Simulation summary

clean (001)-oriented monoclinic HfO2 surface, F atom (bonded to C, and to Hf of the surface) of intact adsorbed hexafluoroacetylacetone (enol), θ = 0.95 nm⁻² | HSE06 ΔSCF on r²SCAN+rVV10 geometries (remark: its lab check passed, but had no case like this; the surface is metastable, as it has a lower form; at best metastable, as a reacted form is lower; a bond of the surface opens) | F 1s core ionization energy (relative to the vacuum level of the surface with no adsorbate, calibrated using one experimental peak): 693.94 eV